Calculated properties

compound & case & method & remark & result \\
\hline
gaseous Ga(NH2) & name: amidogallium & binary-encounter-Bethe (BEB) theory on G0W0 levels//ωB97X-D3(BJ) & not checked against measurements & k$_{ion}$ (Maxwellian electrons, k$_{BT}$ = 2 eV) 3.9e-16 m³/s; k$_{ion}$ (Maxwellian electrons, k$_{BT}$ = 3 eV) 2.4e-15 m³/s; k$_{ion}$ (Maxwellian electrons, k$_{BT}$ = 5 eV) 1.2e-14 m³/s; k$_{ion}$ (Maxwellian electrons, k$_{BT}$ = 10 eV) 5.3e-14 m³/s \\
decomposition of CH$_3$CHC* to CH$_2$CHC* and H* on the Sc/Si-terminated (010) surface of ScSi indexed with c < a < b & - & harmonic transition-state theory on optB88-vdW//rev-vdW-DF2 & the same calculation in rev-vdW-DF2 missed its lab check on barriers & log₁₀ of the forward rate constant k$_f$ (s⁻¹) at 200 °C 5.2; log₁₀ of the forward rate constant k$_f$ (s⁻¹) at 300 °C 6.6; log₁₀ of the forward rate constant k$_f$ (s⁻¹) at 400 °C 7.6; log10 of the reverse rate coefficient in s⁻¹ per surface site at 300 °C, for unit coverages of the reacting species 4.9 \\
low-density amorphous InGaZnO$_4$ (5.24 g/cm³) with one O atom replaced by F & site: O, original bonds: O–Zn 1.86 Å, O–Zn 1.89 Å, O–In 2.05 Å & HISS & a learned potential made the glass; not checked against measurements; one site in one model & Fermi level, counted upwards from the conduction band minimum, at which the ion takes two electrons and parts into a neutral O vacancy and a distant ion (charge +1) 0.04 eV \\
antipolar orthorhombic Pbca Hf$_{0.25}$Zr$_{0.75}$O$_2$ with an yttrium cation fraction of 6.25% and a compensating oxygen-vacancy concentration of 1.56% of O sites & stress-free, Zr$_{23}$Hf$_7$Y$_2$O$_{63}$ SQS supercell, one configuration & PBEsol & - & shortest lattice parameter of the pseudocubic cell 5.031 Å; middle pseudocubic lattice parameter 5.093 Å; pseudocubic long-axis length 5.252 Å \\